DFT results

In$_{2}$SnS (No. 122) | PBEsol | VRH shear modulus G: 16.03 GPa | modulus of elasticity (Hill average): 42.71 GPa | C$_{11}$: 53.10 GPa | C$_{12}$: 37.48 GPa | C$_{13}$: 35.46 GPa | C$_{33}$: 58.47 GPa
CsNaAg$_{2}$Se$_{2}$ (No. 164) | PET-MAD-S 1.6 (machine-learned potential) | VRH shear modulus G: 15.11 GPa | modulus of elasticity (Hill average): 39.00 GPa | C$_{11}$: 71.68 GPa | C$_{12}$: 30.31 GPa | C$_{13}$: 18.99 GPa | C$_{33}$: 30.83 GPa
RePd$_{8}$ (No. 139) | GFN1-xTB (tight binding) | VRH shear modulus G: 32.23 GPa | modulus of elasticity (Hill average): 89.92 GPa | C$_{11}$: 184.0 GPa | C$_{12}$: 115.5 GPa | C$_{13}$: 128.9 GPa | C$_{33}$: 169.5 GPa
CdSiF6 (R-3) | PET-MAD-S 1.6 (machine-learned potential) | VRH shear modulus G: 21.34 GPa | modulus of elasticity (Hill average): 50.80 GPa | C$_{11}$: 52.00 GPa | C$_{12}$: -2.86 GPa | C$_{13}$: 24.92 GPa | C$_{33}$: 73.32 GPa
GaIn4BAs6 (Cm) | PBEsol | VRH shear modulus G: 28.65 GPa | modulus of elasticity (Hill average): 74.43 GPa | Γ-point frequency of the computational cell's topmost phonon branch: 574.8 1/cm | Poisson's ratio ν$_{H}$ in the Hill approximation: 0.299 | Vickers hardness H$_{V}$ from an empirical formula: 4.326 GPa | aggregate compressional wave velocity V$_{P}$: 4.223 km s⁻¹
Al$_{4}$BAs$_{3}$Bi$_{2}$ (No. 160) | PET-OMat-S (machine-learned potential) | VRH shear modulus G: 23.23 GPa | modulus of elasticity (Hill average): 60.90 GPa | C$_{11}$: 75.42 GPa | C$_{12}$: 35.70 GPa | C$_{13}$: 39.11 GPa | C$_{33}$: 113.3 GPa
BaCu$_{2}$TiTe$_{3}$Se (No. 1) | PET-OMat-S (machine-learned potential) | VRH shear modulus G: 12.25 GPa | modulus of elasticity (Hill average): 31.97 GPa | Poisson's ratio ν$_{H}$ in the Hill approximation: 0.304 | aggregate compressional wave velocity V$_{P}$: 2.891 km s⁻¹ | transverse acoustic velocity v$_{T}$ in polycrystalline form: 1.533 km s⁻¹ | elastic-constant Debye temperature T$_{D}$: 162.7 K
Ba3Sr2CaSi2Cl4 (C2) | PBEsol (remark: doubtful: it relaxed to a cell whose proportions differ from the given one's by over 8%) | VRH shear modulus G: 12.11 GPa | modulus of elasticity (Hill average): 31.13 GPa | Γ-point frequency of the computational cell's topmost phonon branch: 245.5 1/cm | Ba$_{2}$SrSiCl$_{2}$–SrCa$_{2}$SiCl$_{2}$ mixing energy (Immm endmembers as reference): 5.870 meV atom⁻¹ | Poisson's ratio ν$_{H}$ in the Hill approximation: 0.285 | aggregate compressional wave velocity V$_{P}$: 3.331 km s⁻¹